DFT results

According to DFT (r2SCAN), Al at infinite dilution in tetragonal MoSi₂ (remark: it replaces Si) has a dissolution enthalpy under solute-saturated conditions of -0.10 eV and a volume difference relative to the pure host of 2.2 Å³ per solute atom. According to DFT (r2SCAN), dilute oxygen at the carbon position in alpha-Ti₃AlC₂ has a dissolution enthalpy under solute-saturated conditions of -0.26 eV and a volume difference relative to the pure host of -2.4 Å³ per solute atom. According to r2SCAN+rVV10, Si at infinite dilution in antiperovskite Ba₃SnO (remark: it replaces Sn) has a dissolution enthalpy under solute-saturated conditions of 0.20 eV, a volume difference relative to the pure host of -8.8 Å³ per solute atom and a strongest solute–vacancy binding energy among neighboring sites of 0.17 eV. According to DFT (r2SCAN), dilute boron at the silicon position in NiPd₃Si₄ [P2₁/m] has a dissolution enthalpy under solute-saturated conditions of 1.47 eV and a volume difference relative to the pure host of -5.9 Å³ per solute atom. At the DFT (r2SCAN) level, a dilute Co solute in La2BiO2 [I4/mmm] (remark: it replaces Bi) shows a dissolution enthalpy under solute-saturated conditions of 1.59 eV, a volume difference relative to the pure host of -3.1 Å³ per solute atom and a solute magnetic moment of 2.0 Bohr magnetons. At the DFT (r2SCAN) level, a dilute B solute on Si's site in Ti2GeSi [P21/m] shows a dissolution enthalpy under solute-saturated conditions of 1.34 eV and a volume difference relative to the pure host of -8.3 Å³ per solute atom. According to DFT (r2SCAN), a dilute Ni solute in Cu6Sn5 [C2/c] (remark: it replaces Cu) has a dissolution enthalpy under solute-saturated conditions of -0.14 eV and a volume difference relative to the pure host of -3.9 Å³ per solute atom. At the r2SCAN+rVV10 level, Sn at infinite dilution in SrCuBi [P6₃/mmc] (remark: it replaces Bi) shows a dissolution enthalpy under solute-saturated conditions of 0.24 eV and a volume difference relative to the pure host of -4.3 Å³ per solute atom. At the DFT (r2SCAN) level, Bi at infinite dilution in Heusler Co₂FeSi (remark: it replaces Si) shows a dissolution enthalpy under solute-saturated conditions of 3.21 eV and a volume difference relative to the pure host of 14.1 Å³ per solute atom. At the DFT (r2SCAN) level, Si at infinite dilution in TiW [Fd3̄m] (remark: it replaces W) shows a dissolution enthalpy under solute-saturated conditions of 1.19 eV and a volume difference relative to the pure host of -3.2 Å³ per solute atom. According to r2SCAN+rVV10, Si at infinite dilution in Nb₃Te₄ [P6₃/m] (remark: it replaces Te) has a dissolution enthalpy under solute-saturated conditions of 2.24 eV and a volume difference relative to the pure host of -11.9 Å³ per solute atom. According to DFT (r2SCAN), W at infinite dilution in Sc₃Mg₂In [P3̄m1] (remark: it replaces In) has a dissolution enthalpy under solute-saturated conditions of 0.50 eV and a volume difference relative to the pure host of -6.9 Å³ per solute atom. At the DFT (r2SCAN) level, Si at infinite dilution in TaW₇ [Im3̄m] (remark: it replaces W) shows a dissolution enthalpy under solute-saturated conditions of 1.60 eV and a volume difference relative to the pure host of -2.9 Å³ per solute atom. At the DFT (r2SCAN) level, Sn at infinite dilution in δ1-MoN (remark: it replaces Mo) shows a dissolution enthalpy under solute-saturated conditions of 3.45 eV and a volume difference relative to the pure host of 7.1 Å³ per solute atom. According to DFT (r2SCAN), Te at infinite dilution in LaRu₄Sb₁₂ [Im3̄] (remark: it replaces Sb) has a dissolution enthalpy under solute-saturated conditions of 0.27 eV and a volume difference relative to the pure host of 1.3 Å³ per solute atom. According to DFT (r2SCAN), Sn at infinite dilution in V₃Te₄ [C2/m] (remark: it replaces V) has a dissolution enthalpy under solute-saturated conditions of 0.72 eV and a volume difference relative to the pure host of 17.3 Å³ per solute atom. At the DFT (r2SCAN) level, Co at infinite dilution in TiV₃N₄ [Pm3̄m] (remark: it replaces V) shows a dissolution enthalpy under solute-saturated conditions of 1.00 eV, a volume difference relative to the pure host of -1.1 Å³ per solute atom and a solute magnetic moment of 2.1 Bohr magnetons. At the DFT (r2SCAN) level, Ir at infinite dilution in orthorhombic NiGe (remark: it replaces Ni) shows a dissolution enthalpy under solute-saturated conditions of 0.03 eV and a volume difference relative to the pure host of 4.9 Å³ per solute atom. At the DFT (r2SCAN) level, Ni at infinite dilution in antiperovskite Mn₃SnN (remark: it replaces Mn) shows a dissolution enthalpy under solute-saturated conditions of 0.88 eV, a volume difference relative to the pure host of -4.7 Å³ per solute atom and a solute magnetic moment of 0.3 Bohr magnetons. According to DFT (r2SCAN), Ca at infinite dilution in Zr₃AlC₂ MAX phase (remark: it replaces Al) has a dissolution enthalpy under solute-saturated conditions of 1.19 eV and a volume difference relative to the pure host of 7.4 Å³ per solute atom. According to DFT (r2SCAN), Cu at infinite dilution in YNi₁₂B₆ [R3̄m] (remark: it replaces Ni) has a dissolution enthalpy under solute-saturated conditions of 0.24 eV and a volume difference relative to the pure host of 1.3 Å³ per solute atom. According to DFT (r2SCAN), Se at infinite dilution in ε-Ag₃Sn [Pmmn] (remark: it replaces Sn) has a dissolution enthalpy under solute-saturated conditions of 0.92 eV and a volume difference relative to the pure host of -0.7 Å³ per solute atom. At the DFT (r2SCAN) level, a dilute Ga solute in Mn7Pd9 [I4/mmm] (remark: it replaces Mn) shows a dissolution enthalpy under solute-saturated conditions of -0.02 eV and a volume difference relative to the pure host of -1.3 Å³ per solute atom. At the DFT (r2SCAN) level, Sr at infinite dilution in WC-type MoP (remark: it replaces Mo) shows a dissolution enthalpy under solute-saturated conditions of 4.63 eV and a volume difference relative to the pure host of 17.3 Å³ per solute atom. According to r2SCAN+rVV10, Mn at infinite dilution in 1T-VS₂ (remark: it replaces V) has a dissolution enthalpy under solute-saturated conditions of 0.05 eV, a volume difference relative to the pure host of 2.1 Å³ per solute atom and a solute magnetic moment of 3.0 Bohr magnetons. According to DFT (r2SCAN), Si at infinite dilution in L12 YTl₃ (remark: it replaces Tl) has a dissolution enthalpy under solute-saturated conditions of 1.15 eV and a volume difference relative to the pure host of -7.1 Å³ per solute atom. At the DFT (r2SCAN) level, Y at infinite dilution in LuNi₄B [P6/mmm] (remark: it replaces Lu) shows a dissolution enthalpy under solute-saturated conditions of -0.09 eV and a volume difference relative to the pure host of 1.9 Å³ per solute atom. According to DFT (r2SCAN), a dilute Au solute in B2 FeCo [Pm-3m] (remark: it replaces Fe) has a dissolution enthalpy under solute-saturated conditions of 0.97 eV and a volume difference relative to the pure host of 5.5 Å³ per solute atom. According to DFT (r2SCAN), Cu at infinite dilution in BaNb₇O₉ [P4/mmm] (remark: it replaces Nb) has a dissolution enthalpy under solute-saturated conditions of 2.21 eV and a volume difference relative to the pure host of -2.6 Å³ per solute atom. According to DFT (r2SCAN), a dilute Ga solute in L10 CoPt [P4/mmm] (remark: it replaces Co) has a dissolution enthalpy under solute-saturated conditions of 0.18 eV and a volume difference relative to the pure host of 3.9 Å³ per solute atom. At the DFT (r2SCAN) level, Al at infinite dilution in EuCdPb [P6₃mc] (remark: it replaces Pb) shows a dissolution enthalpy under solute-saturated conditions of -0.01 eV and a volume difference relative to the pure host of -11.2 Å³ per solute atom. According to DFT (r2SCAN), Ga at infinite dilution in Fe₂Si [P3̄m1] (remark: it replaces Fe) has a dissolution enthalpy under solute-saturated conditions of 0.62 eV and a volume difference relative to the pure host of 0.2 Å³ per solute atom.